{"formula": "diamond cubic Si", "sg": "Fd-3m", "case": "Bi on Si's site next to interstitial Cl, net spin 1 μB at charge +1 and 0 μB at charge 0", "xc": "HSE06 hybrid DFT", "remark": "it has rearranged away from the named sites; one charge is never the lowest (negative U); the pair isn't bound at some charges", "mass-weighted atomic displacement between the relaxed +1 and 0 charge states [amu^½ Å]": 3.91, "peak atomic displacement for the +1/0 charge-state pair [Å]": 0.42}